Computed values

## gaseous Pt(CO)2(NH3), name: amminedicarbonylplatinum
binary-encounter-Bethe (BEB) theory on Hartree-Fock orbitals with an ωB97M-V threshold results
remark: not checked against measurements; Hartree-Fock's electronic state may differ from DFT's
electron-impact ionisation rate coefficient for Maxwellian electrons at kT = 2 eV: 5.9e-16 m³/s
electron-impact ionisation rate coefficient for Maxwellian electrons at kT = 3 eV: 3.8e-15 m³/s
electron-impact ionisation rate coefficient for Maxwellian electrons at kT = 5 eV: 2.1e-14 m³/s
electron-impact ionisation rate coefficient for Maxwellian electrons at kT = 10 eV: 1e-13 m³/s

## gaseous SbCl3(NH3), name: amminetrichloroantimony
binary-encounter-Bethe (BEB) theory on Hartree-Fock orbitals with an ωB97M-V threshold results
remark: not checked against measurements
electron-impact ionisation rate coefficient for Maxwellian electrons at kT = 2 eV: 3.7e-16 m³/s
electron-impact ionisation rate coefficient for Maxwellian electrons at kT = 3 eV: 3.3e-15 m³/s
electron-impact ionisation rate coefficient for Maxwellian electrons at kT = 5 eV: 2.2e-14 m³/s
electron-impact ionisation rate coefficient for Maxwellian electrons at kT = 10 eV: 1.2e-13 m³/s

## gaseous RuMeF3, name: trifluoro(methyl)ruthenium
binary-encounter-Bethe (BEB) theory on Hartree-Fock orbitals with an ωB97M-V threshold results
remark: not checked against measurements; Hartree-Fock's electronic state may differ from DFT's; a ground state's spin is unsure
electron-impact ionisation rate coefficient for Maxwellian electrons at kT = 2 eV: 4.6e-17 m³/s
electron-impact ionisation rate coefficient for Maxwellian electrons at kT = 3 eV: 5.6e-16 m³/s
electron-impact ionisation rate coefficient for Maxwellian electrons at kT = 5 eV: 5.6e-15 m³/s
electron-impact ionisation rate coefficient for Maxwellian electrons at kT = 10 eV: 4.2e-14 m³/s

## gaseous RhOF, name: fluorooxorhodium
binary-encounter-Bethe (BEB) theory on Hartree-Fock orbitals with an ωB97M-V threshold results
remark: not checked against measurements; Hartree-Fock's electronic state may differ from DFT's
electron-impact ionisation rate coefficient for Maxwellian electrons at kT = 2 eV: 8.1e-17 m³/s
electron-impact ionisation rate coefficient for Maxwellian electrons at kT = 3 eV: 8.2e-16 m³/s
electron-impact ionisation rate coefficient for Maxwellian electrons at kT = 5 eV: 6.4e-15 m³/s
electron-impact ionisation rate coefficient for Maxwellian electrons at kT = 10 eV: 3.9e-14 m³/s

## gaseous In(OEt), name: ethoxoindium
binary-encounter-Bethe (BEB) theory on Hartree-Fock orbitals with an ωB97M-V threshold results
remark: not checked against measurements
electron-impact ionisation rate coefficient for Maxwellian electrons at kT = 2 eV: 4.4e-16 m³/s
electron-impact ionisation rate coefficient for Maxwellian electrons at kT = 3 eV: 2.9e-15 m³/s
electron-impact ionisation rate coefficient for Maxwellian electrons at kT = 5 eV: 1.6e-14 m³/s
electron-impact ionisation rate coefficient for Maxwellian electrons at kT = 10 eV: 7.9e-14 m³/s

## gaseous PF2, name: phosphorus difluoride
binary-encounter-Bethe (BEB) theory on Hartree-Fock orbitals with an ωB97M-V threshold results
remark: not checked against measurements
electron-impact ionisation rate coefficient for Maxwellian electrons at kT = 2 eV: 1.3e-16 m³/s
electron-impact ionisation rate coefficient for Maxwellian electrons at kT = 3 eV: 8.4e-16 m³/s
electron-impact ionisation rate coefficient for Maxwellian electrons at kT = 5 eV: 4.9e-15 m³/s
electron-impact ionisation rate coefficient for Maxwellian electrons at kT = 10 eV: 2.6e-14 m³/s

## gaseous PO(OMe)2, name: dimethoxooxophosphorus
binary-encounter-Bethe (BEB) theory on Hartree-Fock orbitals with an ωB97M-V threshold results
remark: not checked against measurements
electron-impact ionisation rate coefficient for Maxwellian electrons at kT = 2 eV: 1.6e-16 m³/s
electron-impact ionisation rate coefficient for Maxwellian electrons at kT = 3 eV: 1.4e-15 m³/s
electron-impact ionisation rate coefficient for Maxwellian electrons at kT = 5 eV: 1e-14 m³/s
electron-impact ionisation rate coefficient for Maxwellian electrons at kT = 10 eV: 6.5e-14 m³/s

## gaseous GeI, name: iodogermylidyne radical
binary-encounter-Bethe (BEB) theory on Hartree-Fock orbitals with an ωB97M-V threshold results
remark: not checked against measurements
electron-impact ionisation rate coefficient for Maxwellian electrons at kT = 2 eV: 1e-15 m³/s
electron-impact ionisation rate coefficient for Maxwellian electrons at kT = 3 eV: 5.6e-15 m³/s
electron-impact ionisation rate coefficient for Maxwellian electrons at kT = 5 eV: 2.6e-14 m³/s
electron-impact ionisation rate coefficient for Maxwellian electrons at kT = 10 eV: 9.9e-14 m³/s

## gaseous MgH(iPr), name: hydrido(isopropyl)magnesium
binary-encounter-Bethe (BEB) theory on Hartree-Fock orbitals with an ωB97M-V threshold results
remark: not checked against measurements
electron-impact ionisation rate coefficient for Maxwellian electrons at kT = 2 eV: 6e-16 m³/s
electron-impact ionisation rate coefficient for Maxwellian electrons at kT = 3 eV: 3.9e-15 m³/s
electron-impact ionisation rate coefficient for Maxwellian electrons at kT = 5 eV: 2.1e-14 m³/s
electron-impact ionisation rate coefficient for Maxwellian electrons at kT = 10 eV: 9.7e-14 m³/s

## gaseous HfCl3(NH2), name: amidotrichlorohafnium
binary-encounter-Bethe (BEB) theory on Hartree-Fock orbitals with an ωB97M-V threshold results
remark: not checked against measurements; Hartree-Fock's electronic state may differ from DFT's
electron-impact ionisation rate coefficient for Maxwellian electrons at kT = 2 eV: 2.2e-16 m³/s
electron-impact ionisation rate coefficient for Maxwellian electrons at kT = 3 eV: 2.3e-15 m³/s
electron-impact ionisation rate coefficient for Maxwellian electrons at kT = 5 eV: 1.8e-14 m³/s
electron-impact ionisation rate coefficient for Maxwellian electrons at kT = 10 eV: 1e-13 m³/s

## gaseous AsMe2Ph, name: dimethyl(phenyl)arsine
binary-encounter-Bethe (BEB) theory on Hartree-Fock orbitals with an ωB97M-V threshold results
remark: not checked against measurements
electron-impact ionisation rate coefficient for Maxwellian electrons at kT = 2 eV: 1.2e-15 m³/s
electron-impact ionisation rate coefficient for Maxwellian electrons at kT = 3 eV: 7.2e-15 m³/s
electron-impact ionisation rate coefficient for Maxwellian electrons at kT = 5 eV: 3.8e-14 m³/s
electron-impact ionisation rate coefficient for Maxwellian electrons at kT = 10 eV: 1.7e-13 m³/s

## gaseous SnPhCl3, name: trichloro(phenyl)tin
binary-encounter-Bethe (BEB) theory on Hartree-Fock orbitals with an ωB97M-V threshold results
remark: not checked against measurements
electron-impact ionisation rate coefficient for Maxwellian electrons at kT = 2 eV: 4.6e-16 m³/s
electron-impact ionisation rate coefficient for Maxwellian electrons at kT = 3 eV: 4.1e-15 m³/s
electron-impact ionisation rate coefficient for Maxwellian electrons at kT = 5 eV: 2.9e-14 m³/s
electron-impact ionisation rate coefficient for Maxwellian electrons at kT = 10 eV: 1.6e-13 m³/s

## gaseous VF4, name: vanadium tetrafluoride
binary-encounter-Bethe (BEB) theory on Hartree-Fock orbitals with an ωB97M-V threshold results
remark: not checked against measurements; its ionization threshold is unsure; Hartree-Fock's electronic state may differ from DFT's; a structure keeps a stray imaginary mode
electron-impact ionisation rate coefficient for Maxwellian electrons at kT = 2 eV: 1.3e-17 m³/s
electron-impact ionisation rate coefficient for Maxwellian electrons at kT = 3 eV: 1.8e-16 m³/s
electron-impact ionisation rate coefficient for Maxwellian electrons at kT = 5 eV: 2.2e-15 m³/s
electron-impact ionisation rate coefficient for Maxwellian electrons at kT = 10 eV: 2.1e-14 m³/s

## gaseous CF3OCH3, name: methyl trifluoromethyl ether
binary-encounter-Bethe (BEB) theory on Hartree-Fock orbitals with an ωB97M-V threshold results
remark: not checked against measurements
electron-impact ionisation rate coefficient for Maxwellian electrons at kT = 2 eV: 2.8e-17 m³/s
electron-impact ionisation rate coefficient for Maxwellian electrons at kT = 3 eV: 3.7e-16 m³/s
electron-impact ionisation rate coefficient for Maxwellian electrons at kT = 5 eV: 3.9e-15 m³/s
electron-impact ionisation rate coefficient for Maxwellian electrons at kT = 10 eV: 3.1e-14 m³/s

## gaseous FeCl2(CO)2, name: dicarbonyldichloroiron
binary-encounter-Bethe (BEB) theory on Hartree-Fock orbitals with an ωB97M-V threshold results
remark: not checked against measurements; Hartree-Fock's electronic state may differ from DFT's
electron-impact ionisation rate coefficient for Maxwellian electrons at kT = 2 eV: 3.2e-16 m³/s
electron-impact ionisation rate coefficient for Maxwellian electrons at kT = 3 eV: 2.7e-15 m³/s
electron-impact ionisation rate coefficient for Maxwellian electrons at kT = 5 eV: 1.7e-14 m³/s
electron-impact ionisation rate coefficient for Maxwellian electrons at kT = 10 eV: 9.1e-14 m³/s

## gaseous Al(O2CH)2, name: bis(formato)aluminium
binary-encounter-Bethe (BEB) theory on Hartree-Fock orbitals with an ωB97M-V threshold results
remark: not checked against measurements
electron-impact ionisation rate coefficient for Maxwellian electrons at kT = 2 eV: 4.8e-16 m³/s
electron-impact ionisation rate coefficient for Maxwellian electrons at kT = 3 eV: 2.6e-15 m³/s
electron-impact ionisation rate coefficient for Maxwellian electrons at kT = 5 eV: 1.3e-14 m³/s
electron-impact ionisation rate coefficient for Maxwellian electrons at kT = 10 eV: 6.6e-14 m³/s